Computed values

| formula | symmetry | case | functional | remark | result |
|---|---|---|---|---|---|
| Cmcm NiB(111) on P4/nmm AgLaOS(103) | - | - | r2SCAN+rVV10 | - | shortest nearest-neighbor distance across the interface 1.41 Å; interfacial dipole energy 1.39 eV |
| orthorhombic Nb₃B₄(001) deposited on face-centered cubic Al(111), lattice match 2 | - | - | r2SCAN+rVV10 | - | ideal work of separation (W_sep) 3.62 J/m2; shortest nearest-neighbor distance across the interface 2.51 Å; contact potential difference (CPD) 0.0242 eV |
| Ni₂Si on BAs(110) | - | - | DFT (r2SCAN) | - | interfacial energy per unit area (γ_int) 1.89 J/m2 |
| Fm-3m Al(111) on Pcca BiGaO3(010) | - | - | r2SCAN+rVV10 | this method failed a lab check: work of separation | ideal work of separation (W_sep) 0.282 J/m2 |
| TiN(001)–HfSiO₄(101) interface | - | - | r2SCAN+rVV10 | this method failed a lab check: a work of adhesion's change between two substrates | separation work 1.26 J/m2; min(W_sep, 2γ_metal) 1.26 J/m2; contact angle θ 107 deg |
| Cd₂Sn₂Sb₃N | C2 | partner: MgO(001), face: (1 0 0) | DFT (r2SCAN) | - | Wad on MgO(001) (r2SCAN) 0.12 J/m2 |
| orthorhombic PdSi(101) deposited on face-centered cubic Au(111) | - | - | r2SCAN+rVV10 | - | ideal work of separation (W_sep) 2.24 J/m2; shortest nearest-neighbor distance across the interface 2.49 Å; contact potential difference (CPD) -0.359 eV |
| P-3m1 SnS2(0001) on Fd-3m Si(111), fit 3 | - | - | r2SCAN+rVV10 with HSE06 band edges | - | valence band offset (SnS₂ relative to Si) -0.940 eV; conduction band offset (SnS₂ relative to Si) 0.227 eV |